Computed values

TiReSSe3 [P3m1] by PBE+D3(BJ) => average DOS within approximately ±0.2 eV of the Fermi level 0.633 states/eV per atom, electron spin polarization in an energy window around E_F 10.11 %, largest atomic spin magnetic moment 0.255 μ_B
hcp Tc [P63/mmc] by WC => average DOS within approximately ±0.2 eV of the Fermi level 0.981 states/eV per atom
cubic Ru7Pt [#229], in the Ru7Co lattice by PBEsol => average DOS within approximately ±0.2 eV of the Fermi level 1.961 states/eV per atom
orthorhombic ordered Hf0.25Zr0.25Ti0.5Si [#47], P = 12 GPa by r2SCAN => average DOS within approximately ±0.2 eV of the Fermi level 0.455 states/eV per atom